Relaxed structures from a DFT study of Ag on In's site in InP (F-43m)

They can include metastable forms and reference structures, such as a clean host or a free molecule. Learned potentials proposed many of the starting structures, and made any amorphous part.

A periodic cell (AgIn107P108, charge -2), relaxed in HSE06:
216
Lattice="0 0 17.7201 0 17.7203 0 -17.7203 0 0" pbc="T T T"
In -11.79 -0.001 0.001
Ag -5.908 0.001 0
In -0.026 0 0
In -14.768 2.948 0.001
In -5.907 5.881 0.001
In 0 5.907 0.004
In -14.768 8.86 0
In -8.857 8.859 0.001
In -2.959 8.86 0
In -11.815 11.812 0.004
In -5.908 11.838 0
In -14.768 14.771 0
In -2.987 2.919 0.053
In -8.827 14.8 0.053
P -4.464 1.446 1.444
P -7.353 16.277 1.443
P -16.25 1.475 1.476
P -10.318 1.474 1.477
P -13.289 4.428 1.479
P -7.382 4.41 1.477
P -1.469 4.439 1.474
P -16.241 7.387 1.479
P -10.336 7.381 1.479
P -4.432 7.379 1.476
P -13.295 10.333 1.479
P -7.383 10.341 1.476
P -1.48 10.339 1.478
P -16.247 13.292 1.478
P -10.347 13.281 1.474
P -4.434 13.311 1.475
P -13.287 16.244 1.476
P -1.499 16.246 1.475
In -14.768 0 2.949
In -2.99 0.052 2.919
In -11.798 2.939 2.94
In -5.856 2.919 2.921
In -8.847 5.889 2.94
In -5.908 8.86 2.949
In -2.969 11.831 2.939
In -5.961 14.802 2.918
In -0.019 14.781 2.939
In -8.827 17.667 2.921
In -0.009 2.954 2.955
In -14.766 5.903 2.952
In -2.953 5.899 2.955
In -11.811 8.858 2.952
In -0.005 8.862 2.952
In -14.77 11.817 2.952
In -8.862 11.821 2.955
In -11.807 14.766 2.955
P -13.29 1.477 4.429
P -7.383 1.475 4.411
P -1.47 1.474 4.438
P -16.243 4.431 4.432
P -10.335 4.427 4.428
P -4.434 4.439 4.439
P -13.29 7.382 4.431
P -7.386 7.381 4.429
P -1.477 7.385 4.432
P -16.246 10.338 4.431
P -10.339 10.334 4.432
P -4.43 10.339 4.428
P -13.294 13.289 4.432
P -7.382 13.282 4.438
P -1.481 13.293 4.427
P -16.247 16.242 4.428
P -10.347 16.246 4.439
P -4.434 16.246 4.41
In -5.908 0 5.883
In -0.001 0.004 5.907
In -8.847 2.939 5.891
In -14.766 2.951 5.904
In -2.953 2.954 5.899
In -11.809 5.901 5.902
In -5.905 5.907 5.908
In -0.002 5.906 5.906
In -14.768 8.86 5.905
In -8.86 8.858 5.904
In -2.957 8.862 5.904
In -11.814 11.814 5.906
In -5.912 11.813 5.907
In -0.007 11.819 5.901
In -14.77 14.769 5.904
In -8.862 14.765 5.899
In -2.969 14.781 5.889
In -11.815 17.717 5.908
P -16.241 1.478 7.387
P -10.336 1.477 7.383
P -4.432 1.475 7.379
P -13.29 4.43 7.384
P -7.385 4.428 7.383
P -1.477 4.431 7.386
P -16.244 7.383 7.385
P -10.338 7.382 7.384
P -4.43 7.387 7.387
P -13.292 10.336 7.385
P -7.386 10.333 7.387
P -1.478 10.338 7.383
P -16.246 13.29 7.383
P -10.339 13.289 7.386
P -4.43 13.292 7.381
P -13.295 16.242 7.387
P -7.383 16.245 7.379
P -1.48 16.242 7.381
In -14.768 0 8.861
In -8.857 -0.001 8.861
In -2.959 0 8.86
In -5.908 2.948 8.861
In -11.811 2.951 8.86
In -0.004 2.951 8.862
In -14.768 5.904 8.861
In -8.859 5.903 8.86
In -2.956 5.903 8.862
In -11.813 8.859 8.861
In -5.908 8.86 8.861
In -0.003 8.86 8.86
In -14.768 11.815 8.86
In -8.86 11.816 8.862
In -2.957 11.817 8.858
In -11.811 14.768 8.862
In -5.908 14.771 8.86
In -0.005 14.769 8.858
P -13.294 1.477 10.335
P -7.383 1.475 10.342
P -1.479 1.477 10.339
P -16.245 4.43 10.339
P -10.338 4.43 10.337
P -4.43 4.428 10.339
P -13.291 7.383 10.337
P -7.386 7.386 10.335
P -1.477 7.382 10.338
P -16.244 10.336 10.337
P -10.338 10.337 10.339
P -4.43 10.333 10.334
P -13.29 13.289 10.338
P -7.386 13.291 10.339
P -1.477 13.289 10.335
P -16.241 16.242 10.334
P -10.336 16.242 10.339
P -4.432 16.244 10.342
In -11.814 0.003 11.814
In -5.907 -0.001 11.839
In -2.968 2.939 11.831
In -14.769 2.951 11.818
In -8.861 2.953 11.824
In -11.813 5.905 11.816
In -5.911 5.906 11.814
In -0.006 5.901 11.819
In -14.768 8.86 11.816
In -8.859 8.861 11.818
In -2.956 8.858 11.817
In -11.809 11.818 11.819
In -5.905 11.812 11.813
In -0.002 11.814 11.815
In -14.766 14.768 11.817
In -8.847 14.78 11.831
In -2.953 14.765 11.822
In 0 17.717 11.813
P -16.246 1.477 13.293
P -10.344 1.472 13.284
P -4.432 1.474 13.31
P -13.292 4.43 13.291
P -7.38 4.436 13.284
P -1.48 4.427 13.293
P -16.245 7.382 13.291
P -10.338 7.384 13.291
P -4.43 7.381 13.293
P -13.29 10.337 13.291
P -7.385 10.338 13.293
P -1.477 10.334 13.289
P -16.243 13.289 13.29
P -10.335 13.292 13.293
P -4.434 13.281 13.282
P -13.289 16.242 13.293
P -7.382 16.244 13.31
P -1.469 16.246 13.282
In -14.768 -0.001 14.772
In -8.826 0.05 14.803
In -5.958 2.917 14.803
In -0.018 2.939 14.781
In -11.805 2.953 14.767
In -14.769 5.903 14.769
In -8.861 5.897 14.767
In -2.968 5.889 14.781
In -11.811 8.861 14.769
In -5.908 8.859 14.772
In -0.004 8.858 14.769
In -14.766 11.816 14.769
In -8.847 11.83 14.781
In -2.953 11.821 14.766
In -11.798 14.78 14.781
In -5.856 14.8 14.801
In -0.009 14.765 14.766
In -2.987 17.667 14.801
P -13.286 1.474 16.246
P -1.497 1.475 16.245
P -16.246 4.428 16.243
P -10.344 4.436 16.248
P -4.432 4.41 16.246
P -13.294 7.386 16.243
P -7.383 7.378 16.246
P -1.479 7.381 16.243
P -16.242 10.333 16.242
P -10.336 10.338 16.243
P -4.432 10.341 16.245
P -13.29 13.292 16.243
P -7.383 13.309 16.245
P -1.47 13.282 16.247
P -16.249 16.244 16.245
P -10.318 16.244 16.246
P -7.351 1.442 16.278
P -4.464 16.277 16.274
In -8.826 2.918 17.67
In -11.814 5.906 17.717
In -0.001 11.813 17.716
In -2.99 14.802 17.668
